We ran MACE-MPA-0 (machine-learned potential) on Hf3Zr2VN6 (P3m1) (+1% biaxial strain in the (0001) plane) and found that its total energy per atom referenced to zero strain is 3.641 meV atom⁻¹ and its avg. in-plane stress (+ = tension) is 5.093 GPa. We ran r2SCAN+D3(BJ) on CH3N3O2Se (P-1) (+0.8% biaxial strain in the (010) plane) and found that its total energy per atom referenced to zero strain is 0.101 meV atom⁻¹ and its avg. in-plane stress (+ = tension) is 0.187 GPa. We ran r2SCAN+D3(BJ) on Br4 Cu1 In1 (C2/m) (-1.2% biaxial strain in the (100) plane) and found that its total energy per atom referenced to zero strain is 1.921 meV atom⁻¹ and its avg. in-plane stress (+ = tension) is -0.912 GPa. We ran r2SCAN on Cl6 Cu1 In1 Ti1 (P312) (+1.5% biaxial strain in the (0001) plane) and found that its total energy per atom referenced to zero strain is 1.265 meV atom⁻¹ and its avg. in-plane stress (+ = tension) is 0.573 GPa.